Calculated properties

* AuCrTe2 in R-3m, (10-10) surface, 6.8 Å film: GGA-PBEsol DOS within ~0.2 eV of EF 0.424 states/eV per atom, near-EF spin polarization 52.42 %, largest atomic spin magnetic moment 3.503 μ_B
* Ba3O2 in I4_1md, (110) surface plane, 10.9 Å thick film: GGA-PBEsol DOS within ~0.2 eV of EF 0.544 states/eV per atom
* CSnTi3 in P4/mbm, (100) surface plane, 11.8 Å thick film: r2SCAN+SOC DOS within ~0.2 eV of EF 0.965 states/eV per atom
* CoNi2Ru3 in Cm, (010) surface plane, 7.8 Å thick film: r²SCAN DOS within ~0.2 eV of EF 1.173 states/eV per atom, near-EF spin polarization -5.26 %, largest atomic spin magnetic moment 1.941 μ_B
* CoPd in R-3m, (10-11) surface, 9.1 Å film: DFT-LDA DOS within ~0.2 eV of EF 1.126 states/eV per atom, near-EF spin polarization -57.71 %, largest atomic spin magnetic moment 1.909 μ_B
* FeMn2 in C2/m, (110) surface plane, 11.7 Å thick film: SOGGA (remark: doubtful) DOS within ~0.2 eV of EF 1.180 states/eV per atom, near-EF spin polarization 2.29 %, largest atomic spin magnetic moment 3.167 μ_B
* MgTiAuAg in F-43m, (110) surface, 11.4 Å film: GAM DOS within ~0.2 eV of EF 0.821 states/eV per atom
* Au2NiZn3 in P4/mmm, (101) surface plane, 8.6 Å thick film: GGA-PBEsol DOS within ~0.2 eV of EF 0.321 states/eV per atom
* RhPd in P-3m1: r2SCAN+SOC DOS within ~0.2 eV of EF 1.808 states/eV per atom, Fermi velocity averaged over the Fermi surface 2.668 10⁵ m/s
* Co7Ti6 in R-3m, (10-11) surface plane, 8.1 Å thick film: r²SCAN (remark: doubtful) DOS within ~0.2 eV of EF 0.986 states/eV per atom, near-EF spin polarization -31.88 %, largest atomic spin magnetic moment 1.817 μ_B
* GaRu2V2 in Cmcm: r2SCAN+SOC DOS within ~0.2 eV of EF 0.443 states/eV per atom
* Al4Ge2La2Rh in I4/mmm, (100) surface plane, 4.3 Å thick film: r²SCAN DOS within ~0.2 eV of EF 0.423 states/eV per atom
* F6RbTe, (11-20) slab, thickness t ≈ 8 Å (ordered-cell indices), Br substitution at the outermost F sites: HSE DOS within ~0.2 eV of EF 0.098 states/eV per atom
* Ni3V in P6_3/mmc, (10-10) surface plane, 8.5 Å thick film: r2SCAN+rVV10 DOS within ~0.2 eV of EF 0.676 states/eV per atom
* ThCr2Si2-type As2BaRu2: GGA-PBEsol DOS within ~0.2 eV of EF 0.345 states/eV per atom
* V3Cr2 in I4/mmm: HSE DOS within ~0.2 eV of EF 0.917 states/eV per atom
* ordered Mg0.5Zn0.5Ag in Fm-3m, (110) surface plane, 9.0 Å thick film: vdW-DF3-opt2 DOS within ~0.2 eV of EF 0.348 states/eV per atom
* Pd7V5 in C2/m, (110) surface plane, 10.3 Å thick film: optPBE-vdW DOS within ~0.2 eV of EF 1.065 states/eV per atom
* In3PdSc4 in P4/mmm, (110) surface plane, 11.6 Å thick film: HSEsol DOS within ~0.2 eV of EF 0.493 states/eV per atom
* Pt5Rh in P4/mmm, (110) surface plane, 3.9 Å thick film: r²SCAN (remark: doubtful) DOS within ~0.2 eV of EF 1.540 states/eV per atom
* PbYb in P4/mmm, (101) surface plane, 11.0 Å thick film: GGA-PBEsol DOS within ~0.2 eV of EF 2.376 states/eV per atom
* MgTiCuIn, (110) film, about 11 Å thick: GGA-PBEsol DOS within ~0.2 eV of EF 0.958 states/eV per atom
* NbW in Fd-3m: GGA-PBEsol DOS within ~0.2 eV of EF 0.620 states/eV per atom, Fermi velocity averaged over the Fermi surface 7.633 10⁵ m/s
* Au3InMg4 in R-3m, (10-10) surface plane, 4.1 Å thick film: HSE DOS within ~0.2 eV of EF 0.385 states/eV per atom